compound, case, method, remark, molecular adsorption energy (negative if bound) [eV]
"OH-covered Cu2O(100) (5.6 bridging OH per nm²), a model for native Cu oxide", "HfCl4 adsorbed on a full inhibitor layer of acetylacetone (enol) (bound by Hacac + OH* → C5H7O2* + H2O; 2.8 per nm²), less one molecule per cell,, 1.43 nm² cell", r²SCAN+rVV10, not checked against measurements, -1.96
bare Cu(111) surface, "HfCl4 adsorbed on a full inhibitor layer of 1,2-ethanedithiol (bound by ethanedithiol → C2H5S2* + ½ H2; 6.1 per nm²), 1.48 nm² cell", optB88-vdW//r²SCAN+rVV10, not checked against measurements, -0.82
bare Ru(0001) surface, "HfCl4 adsorbed on a full inhibitor layer of (dimethylamino)dimethyl(octyl)silane (bound by SiMe2(nOct)(NMe2) → SiC12H28N* + ½ H2; 1.9 per nm²), less one molecule per cell,, 1.57 nm² cell", optB88-vdW//r²SCAN+rVV10, not checked against measurements; it binds more strongly between the inhibitors; the reference layer relaxed to a lower form, -0.61
bare W(110) surface, "dimethylbis(methylcyclopentadienyl)hafnium adsorbed on a full inhibitor layer of bis(dimethylamino)dimethylsilane (bound by SiMe2(NMe2)2 → SiC4H12N* + C2H6N*; 1.3 per nm²), 1.48 nm² cell", optB88-vdW//r²SCAN+rVV10, not checked against measurements, -0.84